DFT results

Calculations on Pd3PtAs2 (space group Cmc2_1) with r2SCAN yield a ρλ along the worst axis of 30.0 ×10⁻¹⁶ Ω m².
Calculations on ScTi2Al (space group Cmcm) with r2SCAN yield a ρλ along the worst axis of 34.4 ×10⁻¹⁶ Ω m².
Calculations on ZrMoAl (space group Amm2) with r2SCAN yield a ρλ along the worst axis of 21.7 ×10⁻¹⁶ Ω m².
With r2SCAN, we obtain for LaMg4Pd (space group Pmma) a ρλ along the worst axis of 23.8 ×10⁻¹⁶ Ω m².
Calculations on Ba3Zn4Si4 (space group Immm) with r2SCAN yield a ρλ along the worst axis of 158 ×10⁻¹⁶ Ω m².
Calculations on TiTaRh (space group Cmcm) with r2SCAN yield a ρλ along the worst axis of 13.7 ×10⁻¹⁶ Ω m².
With r2SCAN, we obtain for BaAg5In2 (space group Immm) a ρλ along the worst axis of 19.7 ×10⁻¹⁶ Ω m².
Calculations on CaMgCu (space group P-62m) with r2SCAN yield a ρλ along the worst axis of 15.4 ×10⁻¹⁶ Ω m².